Simulation summary

Compound	Space group	System	Method	Remark	Result	measured
AlGeTe<sub>3</sub>	P-31m	-	HSE06	-	calculated VBM–CBM gap 1.71 eV	-
MnReF<sub>6</sub>	R-3	-	derived from displacements and Berry phases for the dielectric response (r2SCAN+U)	-	ω<sub>min</sub> of the polar optical modes 167 cm-1	-
Sc5Sb4Se	R-3m	-	r2SCAN+rVV10	-	principal component of the electric field gradient at the antimony nucleus -0.70 10²¹ V/m²; field-gradient asymmetry (V<sub>xx</sub> − V<sub>yy</sub>)/V<sub>zz</sub> at the Sb nucleus 0.00; highest nuclear quadrupole resonance frequency of ¹²¹Sb 2.80 MHz	-
yttrium chromite (YCrO<sub>3</sub>)	Pnma	(001) facet	r2SCAN	-	surface energy per unit area 1.81 J m⁻²	-
BiSc<sub>4</sub>Te<sub>3</sub>	I4/mmm	-	r2SCAN+rVV10	-	magnetic moment 0.00 Bohr magnetons per atom	-
BiSbSeBr	R-3m	temperature: 300	HSE06+D3	-	4-phonon scattering normalised by total scattering for heat-transporting modes at room temperature (phonon Boltzmann equation, HSE06 hybrid DFT) 14.1 %; HSE06 BTE mean free path Λ<sub>50</sub> at 50% thermal conductivity accumulation at room temperature 17.8 nm	-
CoBe2	Cmcm	-	r2SCAN	-	formation energy per atom -0.22 eV per atom	-
P2-NaCoO2	P63/mmc	-	r2SCANh	-	magnetic moment 0.00 Bohr magnetons per atom	-
barium orthogermanate (Ba<sub>2</sub>GeO<sub>4</sub>)	I4/mmm	-	r2SCAN0	-	calculated smallest direct gap 5.96 eV; ρ<sub>calc</sub> 6.70 g/cc; E<sub>hull</sub> (compound itself excluded from the hull) 161 meV/atom	Ba2GeO4 (orthorhombic, Pnma): density 5.71 g/cm³
Fe<sub>3</sub>Co<sub>4</sub>Al	Im-3m	-	r2SCAN, at 300 K with vibrations	-	r2SCAN volume at room temperature including vibrational effects 11.54 Å^3/atom	-
MgGaF<sub>5</sub>	C222<sub>1</sub>	-	r2SCAN0	-	atomic volume 10.8 Å^3/atom	-
ZnAl	R-3m	-	r2SCAN with the coupling to phonons	-	linear specific heat coefficient γ<sub>el</sub> (r2SCAN, incl. any SOC correction) 1.97 mJ/(mol K²)	-
Au2SiTe2Se	Imm2	-	Meep, on r2SCAN+rVV10	-	polarization extinction ratio (PER) of the wire grid at 365 nm 26.1 dB; wire-grid transmittance T at λ = 365 nm 66 %	-
Hf<sub>5</sub>BN<sub>4</sub>	R-3m	-	r2SCAN	-	line resistivity at 8 nm linewidth and 300 K (square cross-section, r2SCAN) 37.5 uOhm cm	-
defect chalcopyrite zinc indium selenide	-	-	Boltzmann equation in r2SCAN+rVV10	-	fraction of the phonon thermal conductivity carried by interband tunneling at room temperature (r2SCAN BTE) 1.32 %; highest-to-lowest directional ratio of lattice thermal conductivity κ<sub>l</sub> at room temperature obtained by solving the BTE with r2SCAN force constants 1.08; lowest directional κ<sub>L</sub> at room temperature (r2SCAN, phonon BTE) 4.74 W m-1 K-1; average phonon linewidth-to-frequency ratio at room temperature from the Boltzmann transport equation with r2SCAN 0.88 %; average lattice thermal conductivity at room temperature from the Boltzmann transport equation with r2SCAN 4.88 W m-1 K-1; mean phonon thermal conductivity κ<sub>ph</sub> at room temperature and 20 nm grain size calculated using r2SCAN with van der Waals corrections 1.47 W m-1 K-1	-
α-zinc orthovanadate	-	-	r2SCAN0	-	atomic volume 10.9 Å^3/atom	-
Cs2Re2S5	R-3c	-	rev-vdW-DF2	-	magnetic moment 0.00 Bohr magnetons per atom	-
(10-1)-oriented WGeAs surface	C2/m	-	PBEsol	-	surface energy per unit area 1.54 J m⁻²	-
Y<sub>2</sub>O<sub>2</sub>(O<sub>2</sub>)	C2/m	-	Boltzmann transport at a constant relaxation time (r2SCAN's bands fitted to HSE06's, with spin-orbit coupling)	-	conductivity mass for p-type doping of 10²¹ cm⁻³ at 600 K 2.88 m₀; p-type Seebeck coefficient S (CRTA, p = 10²¹ cm⁻³, T = 600 K) 217.9 μV/K; best-to-worst-axis S²σ ratio at 600 K, at the electron concentration that maximises the best-axis S²σ 4.4; best-to-worst-axis S²σ ratio at 600 K, at the hole concentration that maximizes the best-axis S²σ 6.6; N<sub>v</sub>*K* at 600 K for an electron density of 10²¹ cm⁻³ 4.0; hole complexity factor at 600 K and p = 10²¹ cm⁻³ 2.7	-
ThOs<sub>2</sub>Si<sub>2</sub>	I4/mmm	-	r2SCAN	-	principal plasma energy ratio ħω_p,mid/ħω_p,max 0.67; flat-surface solar absorptance 52 %; T<sub>vis</sub> (daylight, 10 nm thick film) 34 %; plasmonic quality factor −ε<sub>1</sub>/ε<sub>2</sub> at 633 nm 0.00; optical reflectance for 633 nm light 37 %; polarization-dependent reflectance difference (633 nm) 1 points	-
Tl<sub>2</sub>Re<sub>3</sub>S<sub>6</sub>	C2/c	-	G0W0 with spin-orbit coupling	-	calculated VBM–CBM gap 1.88 eV	-
GaAs3O6	Cmc21	(010) surface	r2SCAN	perhaps lowered by a distortion	surface energy per unit area 0.07 J m⁻²	-
sodium perruthenate (NaRuO<sub>4</sub>)	I4<sub>1</sub>/a	-	r2SCAN	-	magnetic moment 0.00 Bohr magnetons per atom	-
scheelite-type BaMoO4	I41/a	-	r2SCAN	-	calculated smallest direct gap 4.51 eV	optical gap 4.47 eV (scheelite, powder, ball-milled 30 min at 850 rpm, crystallite size 27 nm, UV-Vis absorption)